Ga₅Ru₄Ni (space group P4/mmm) by r²SCAN → cell volume per atom 13.2 Å³ per atom